| Crystal | Space group | System | Theory | Vacuum work function [eV] |
|---|---|---|---|---|
| Y5Si4 | Pnma | (121) surface | DFT (LDA) | 2.80 |
| cubic CuNb6Te (1 1 1) surface | Pm-3 | - | DFT (r2SCAN) | 3.62 |
| orthorhombic NbZr4Si4 (0 1 0) surface | Pnma | - | DFT (r2SCAN) | 4.85 |
| tetragonal AlPt8 (1 1 0) surface | I4/mmm | - | DFT (r2SCAN) | 5.48 |